Computed values

Compound & Space group & Case & Theory & Remark & Result \\
\hline
an isolated pair of neutral Ar and V atoms & - & lowest electronic state found & scalar-relativistic r2SCAN & - & energy separation of the two lowest-lying electronic configurations found at an internuclear distance of 0.25 Å 0.16 eV; energy separation of the two lowest-lying electronic configurations found at an internuclear distance of 0.3 Å 0.28 eV; energy separation of the two lowest-lying electronic configurations found at an internuclear distance of 0.35 Å 0.82 eV; energy separation of the two lowest-lying electronic configurations found at an internuclear distance of 0.4 Å 0.19 eV; energy separation of the two lowest-lying electronic configurations found at an internuclear distance of 0.7 Å 0.74 eV; energy separation of the two lowest-lying electronic configurations found at an internuclear distance of 0.8 Å 0.21 eV \\
InGaZnO$_{4}$ (amorphous, low density, 4.75 g/cm³) & - & O atom (bonded to 1 Ga and 2 Zn; 3.75 Å from the defect) at an O vacancy holding two H (charge +2; as one H on metal and a hydroxyl; the missing O was bonded to 1 Ga and 2 Zn; nearest metals Ga at 1.8 Å, Zn at 2.5 Å, Zn at 2.8 Å, In at 3.1 Å and Ga at 3.7 Å) & r2SCAN & such values missed their lab check; a learned potential made the glass & oxygen-17 quadrupolar coupling C_Q 4.42 MHz; quadrupolar asymmetry parameter η$_{Q}$ 0.75 \\
wurtzite GaN with Gd on 25% of the cation sites & - & stress-free, one quasi-random Ga36Gd12N48 cell & LDA & the same calculation in r2SCAN+rVV10 missed its lab check & in-plane optical dielectric constant (perpendicular to c) 6.52; extraordinary component of the high-frequency dielectric tensor, E ∥ c 6.57 \\
amorphous Al$_{2}$O$_{3}$ surface with an OH density of 7.2 nm⁻² & - & bis(ethylbenzene)molybdenum adsorbed on a full inhibitor layer of acetylacetone (enol) (bound by Hacac + OH* → C5H7O2* + H2O; 3.6 per nm²), surface cell area 1.11 nm² & r2SCAN+rVV10 & not checked against measurements; crowded by its periodic images; one patch of a glass that a learned potential made; the slab has a lower form & molecular adsorption energy (negative if bound) -0.82 eV \\
amorphous In2O3 & - & reaction In-O + HF → In-F + H-O of one molecule with one In-O bond, at one 2.18 Å bond picked as typical, with the attacked In bonded to 6 O, and the leaving O to 4 In at angles of 102°, 104° and 128° to the bond, before the molecule comes & r2SCAN+rVV10 & a learned potential made the glass & net Bader charge of the indium atom under attack 1.93 e; Bader charge on the leaving O atom -1.27 e \\
gas-phase ion-pair formation e⁻ + SiI(OMe)2 → Si(OMe)2⁺ + I⁻ + e⁻ & - & - & ωB97M-V//ωB97X-D3(BJ) & not checked against measurements & 0 K thermochemical threshold energy 6.78 eV \\
($\bar{1}$11)-oriented monoclinic ZrO$_{2}$ after surface hydroxylation (4.5 × 10¹⁴ OH/cm² in bridging sites) & - & surface Zr atom (bonded to 6 O, and to F of the adsorbate; 1.4 Å below the adsorbate-free surface's top heavy atom; one of 2 alike) beside reacted F2 (split into 2 × F (on Zr)), 0.75 nm⁻² coverage & r2SCAN+rVV10 & other products may be lower & smallest bonded Zr–O distance 2.07 Å; largest bond length d(Zr–O) 2.34 Å; d(Zr–F_ads) 2.05 Å \\
alpha-quartz silica & P3$_{2}$21, No. 154 & Cu$_{i}$-B$_{Si}$, charge +1, spin 1/2, about C1 symmetry, nucleus: O with 2 Si at 1.68 to 1.69 Å and 1 Cu at 1.93 Å, 1.93 Å from the atom with the most spin & PBEsol on HSE06 geometries & - & Fermi contact hyperfine coupling a$_{iso}$ of ¹⁷O -12.1 MHz; anisotropic ¹⁷O hyperfine coupling constant b (A∥ = a + 2b) -7.72 MHz; ¹⁷O quadrupole coupling constant 5.03 MHz; net unpaired spin inside the atomic Voronoi polyhedron 0.043 electrons \\
RP-phase Ca$_{3}$Ti$_{2}$O$_{7}$ & - & stress-free, space group Cmc21, the ideal Ruddlesden-Popper cell's axes a ≤ b, single domain at 0 K and fixed strain & r2SCAN+rVV10 with PBEsol's Born charges and ε∞ & this method missed its lab check; the cell is polar, so this may be a frozen ferroelectric's response & static ε$_{r}$ (E ∥ a) 94.0; ε$_{b}$(0) 94.0; static ε$_{r}$ along c 25.8 \\
cubic perovskite strontium titanate & - & Ga$_{Ti}$ defect & r2SCAN with HSE06 band edges & this method missed its lab check & highest thermodynamically stable charge state 1 e; lowest value of q among the stable charge states -1 e \\
amorphous ternary oxide containing indium and zinc in a mole ratio of 1 to 2 & - & O atom (neighbours Zn at 1.86 Å (which has 3 O), Zn at 1.90 Å (4 O), Zn at 1.94 Å (4 O); 3.28 Å from the defect) at an O vacancy (charge 0; the missing O was bonded to 1 In and 3 Zn; nearest metals In at 1.3 Å, Zn at 1.7 Å, Zn at 2.4 Å, Zn at 2.6 Å and Zn at 3.5 Å) & LAK on r2SCAN geometries & such values missed their lab check; a learned potential made the glass & oxygen-17 quadrupolar coupling C_Q 4.93 MHz; quadrupolar asymmetry parameter η$_{Q}$ 0.60 \\
amorphous In-Ga-Zn-O (In:Ga:Zn = 5:1:6) & - & O atom (bonded to 1 Ga and 2 Zn; 1.99 Å from the defect) at interstitial H (charge +1; as a hydroxyl; nearest metals Zn at 2.6 Å, Ga at 2.7 Å, Zn at 2.8 Å, Zn at 2.8 Å and In at 2.9 Å) & LAK on r2SCAN geometries & such values missed their lab check; a learned potential made the glass & oxygen-17 quadrupolar coupling C_Q -2.56 MHz \\
H-covered 4H-SiC(000$\bar{1}$) with bilayer steps, apart from the reacting sites & - & reaction NH2* → NH* + H* (decomposition of an adsorbed fragment; the group's H moves to a surface Si atom that is two bonds from its site) at two neighbouring atoms of a step's edge (Si-NH2 and bare Si), 2.62 nm² supercell & HSE06-D3(BJ)//r2SCAN+rVV10 with a ωB97M-V cluster correction & r2SCAN+rVV10 missed its lab check on barriers & ΔE‡ 1.84 eV; reverse barrier 0.98 eV \\
amorphous In-Ga-Zn-O (In:Ga:Zn = 1:3:2) & - & O atom (neighbours Zn at 1.97 Å (which has 4 O), In at 2.06 Å (4 O), In at 2.08 Å (5 O); 2.55 Å from the defect) at interstitial H (charge -1; as H on metal; nearest metals Ga at 1.5 Å, Zn at 2.5 Å, In at 2.5 Å, Ga at 3.0 Å and Zn at 3.4 Å) & HSE06 ΔSCF on r2SCAN geometries & not checked against measurements; a learned potential made the glass; usually not the lowest form at this charge; without the cell's charged background, about 0.2 eV higher per unit of positive charge & O 1s XPS binding energy shift vs. the mean over O atoms in the defect-free film -0.97 eV \\
reactant complex of the gas-phase ligand exchange SiH3N(CH3)2 + Al(N(CH3)2)3 → SiH2(N(CH3)2)2 + AlH(N(CH3)2)2 & - & spin multiplicity 1 & ωB97M-V//ωB97X-D3(BJ) & not checked against measurements & H$_{rel}$ (298 K, separated reactants as zero) -89.1 kJ/mol \\
atomic O adsorbed on Ru(0001) precovered with 1.9 acac per nm² & - & 1.59 nm² cell, acac: acetylacetonate & optB88-vdW//rev-vdW-DF2 & the same calculation in rev-vdW-DF2 missed its lab check on clean surfaces; the clean surface's cell may differ in width & adsorption energy difference from the bare surface (positive if weaker) 0.20 eV \\
interstitial N at the Σ5 (310)[001] symmetric tilt grain boundary in θ-CuAl2 & - & 0.91 nm² per solute atom & r2SCAN & not checked against measurements & minimum segregation energy over all sites, referenced to an interstitial site in bulk CuAl$_{2}$ (negative = attractive) -0.18 eV \\
Tl substituting for Au at the Σ7 (321)[-111] symmetric tilt grain boundary in fcc Au & - & one Tl atom per 0.32 nm² of GB area, tension normal to the GB at 0 K, lateral lattice parameters fixed, 44-site bicrystal, minimum width 5.1 Å, GB spacing 12 Å, strain relative to the length of the clean bicrystal & r2SCAN & a rearranged structure's, as it gave way in part first, so it may depend much on the loading steps & distance between the Au-Au neighbours that the load stretches most (at the highest stress) 4.92 Å; radius of the largest void, to the nearest nucleus (at the highest stress) 2.6 Å; largest lateral slip between neighbouring atoms (at the highest stress) 2.0 Å \\
elementary step SiCl$_{2}$I$_{2}$* + * → SiClI$_{2}$* + Cl* on Mo$_{3}$Si(110) with Si termination & - & - & harmonic transition-state theory on r2SCAN+rVV10//rev-vdW-DF2 & the same calculation in rev-vdW-DF2 missed its lab check on barriers; the barrier may be too low, as DFT didn't follow the whole path & log10(k$_{1}$/s⁻¹), forward step, T = 200 °C 7.4; log10(k$_{1}$/s⁻¹), forward step, T = 300 °C 8.3; log10(k$_{1}$/s⁻¹), forward step, T = 400 °C 8.9; log10(k$_{rev}$/s⁻¹) at 300 °C, per site at unit coverages 4.8; log10 γ at 300 °C, γ = reaction probability per gas-surface collision 0.0 \\
adatom of Se on the Se face on free-standing monolayer WSSe (Janus 2H) & - & - & r2SCAN+rVV10 & such values missed their lab check & acceptor ionization energy (0/-1) 2.03 eV; (0/-1) defect level below the bottom of the conduction band -0.18 eV; ε(0/-1) − E$_{vac}$ -3.63 eV \\
reaction RhCp(CO)2* → RhCp(CO)* + CO* on Rh(111) precovered with 3.8 NH per nm² & - & supercell area of 1.57 nm² & harmonic transition-state theory on rev-vdW-DF2 & this method missed its lab check on clean surfaces' barriers; may be too fast, as any rise to the separated fragments isn't counted & log10(k$_{1}$/s⁻¹), forward step, T = 200 °C 9.8; log10(k$_{1}$/s⁻¹), forward step, T = 300 °C 10.3; log10(k$_{1}$/s⁻¹), forward step, T = 400 °C 10.7; log10(s$_{r}$) at 300 °C, with s$_{r}$ the reactive sticking coefficient without blocking by the layer 0.0 \\
amorphous In-Ga-Zn-O (In:Ga:Zn = 3:1:1) & - & In atom (neighbours O at 1.97, 2.04, 2.09 and 2.10 Å; nearest metal In at 3.06 Å; 2.56 Å from the defect) at an O vacancy (charge +1; the missing O was bonded to 4 In; nearest metals In at 2.1 Å, In at 2.2 Å, In at 2.6 Å, In at 2.6 Å and In at 3.7 Å) & r2SCAN & a learned potential made the glass; it may ionize in a larger cell; this form is never the stable one in HSE06 & integrated s spin density within the atom's PAW sphere 0.004 electrons; p-projected spin density integrated over the atomic PAW sphere -0.001 electrons; d-projected spin population within the atomic PAW sphere 0.000 electrons \\
amorphous In-Ga-Zn-O (In:Ga:Zn = 1:3:6) & - & O atom (bonded to 4 Zn; 3.22 Å from the defect) at an O vacancy (charge +2; the missing O was bonded to 2 Ga and 1 Zn; nearest metals Ga at 1.8 Å, Zn at 2.0 Å, Ga at 2.7 Å, Zn at 3.0 Å and Zn at 3.5 Å) & HSE06 on r2SCAN geometries & such values missed their lab check; a learned potential made the glass; includes a lasting rearrangement of the glass & oxygen-17 quadrupolar coupling C_Q 1.61 MHz \\
gaseous ZnMe(O2CH) & - & name: (formato)(methyl)zinc & ωB97M-V//ωB97X-D3(BJ) & not checked against measurements & vertical IE 10.52 eV; IP_ad 9.84 eV; adiabatic electron affinity (EA_a) 0.07 eV; anion vertical detachment energy 1.16 eV \\
the aqueous cleavage of the Si-O bond of Si(OH)2-O in the ring Si(OH)2O(SiH2O)2 (a cluster model of strained SiO2) by water & - & 3 further explicit waters, in pure water, associative path & B3LYP-D4/C-PCM & this method missed its lab check & free energy difference at 25 °C between the two points that fix the ωB97M-V barrier (upper minus lower) 78.4 kJ/mol \\
isolated neutral Ge–Pb atom pair & - & lowest electronic state found, head-on collision, vs. center-of-mass energy & scalar-relativistic MP2 & not checked against measurements; lacks spin-orbit coupling, which matters here & classical turning point at 1 eV 1.923 Å; classical turning point at 3 eV 1.826 Å; classical turning point at 10 eV 1.644 Å; classical turning point at 30 eV 1.425 Å; classical turning point at 100 eV 1.165 Å \\
amorphous In-Ga-Zn-O (In:Ga:Zn = 2:1:2) & - & O atom (bonded to 2 In and 2 Zn; 3.14 Å from the defect) at interstitial H (charge -1; as a hydroxyl; nearest metals Zn at 2.5 Å, In at 2.7 Å, Ga at 2.7 Å, Ga at 2.9 Å and Ga at 3.0 Å) & LAK on r2SCAN geometries & such values missed their lab check; a learned potential made the glass; it may ionize in a larger cell; metals trap two of the electrons, and in HSE06 such forms are almost never as stable as charge +1; includes a lasting rearrangement of the glass & oxygen-17 quadrupolar coupling C_Q 2.31 MHz \\
GaEt3 adsorbed on bare Mo(110) & - & coverage 0.89 per nm², intact & rev-vdW-DF2 & at best metastable, as a reacted form is lower in r2SCAN+rVV10 & shortest interfacial Ga-Mo bond, adsorbate Ga to substrate Mo 2.70 Å \\
amorphous ternary oxide containing gallium and zinc in a mole ratio of 1 to 2 & - & O atom (bonded to 1 Ga and 3 Zn; 2.87 Å from the defect) at interstitial H (charge -1; as H on metal; nearest metals Zn at 1.6 Å, Zn at 1.8 Å, Ga at 2.8 Å, Ga at 2.9 Å and Ga at 3.1 Å) & r2SCAN & not checked against measurements; a learned potential made the glass; usually not the lowest form at this charge; without the cell's charged background, about 0.2 eV higher per unit of positive charge; with the core hole its sign may differ & O 1s binding energy shift without final-state effects, relative to the O average in the defect-free film 0.03 eV; change in the atom's initial-state O 1s binding energy on introducing the defect -0.30 eV \\
ZrN & Fm-3m & randomly placed C atoms on N sites, 2.9 per 100 lattice sites, or 6% of the N sites, atoms at rest, averaged over directions & LDA + Kubo-Greenwood on PBEsol geometries & not checked against measurements & residual (zero-temperature) resistivity 1.9 μΩ-cm; specific residual resistivity of the defects ρ$_{0}$/c 0.66 μΩ cm per % of sites \\
gas-phase reaction [GaH2(OEt)]2 → 2 GaH2(OEt) & - & - & a collision-limit estimate on ωB97M(2)//PBE0-D3(BJ) & not checked against measurements & upper limit of log10 k∞ (k∞ in s⁻¹) at 200 °C -1.1; upper limit of log10 k∞ (k∞ in s⁻¹) at 300 °C 2.6; upper limit of log10 k∞ (k∞ in s⁻¹) at 400 °C 5.2 \\
gas-phase reaction BH2(SMe) → BH + MeSH & - & - & r2SCAN-D4//PBE0-D3(BJ) & not checked against measurements; the saddle lies below the separated products; the program warned about an electronic state & Δ‡H at 298 K (one step) 401.1 kJ/mol \\